ωB97X-D3(BJ) gives gaseous VCl3(OtBu)⁻ (triplet, anion of: (tert-butoxo)trichlorovanadium) a V-Cl distance (center to ligand) of 2.269 Å, a V-O distance of 1.802 Å, a smallest Cl-V-Cl angle of 108 degrees, a largest Cl-V-Cl angle of 110 degrees, a smallest Cl-V-O angle of 108 degrees and a largest Cl-V-O angle of 113 degrees.